According to r²SCAN, Tl4Al4P4SbAs3 (P3m1) has an alloy formation enthalpy from the P3m1 parent compounds TlAlPAs and TlAlPSb of 5.103 meV/atom.